Calculated properties

At the PBE level, AgF4 (space group Im-3m) shows a formation enthalpy of -0.77 eV per atom. According to r2SCAN, Li2BaF4 (space group Ama2) has a formation enthalpy of -3.54 eV per atom. At the r2SCAN+rVV10 level, Cs4CrP2Te (space group P2/m) shows a formation enthalpy of -0.69 eV per atom. At the r2SCAN level, BaTcO3 (space group P6_3/mmc) shows a formation enthalpy of -2.31 eV per atom.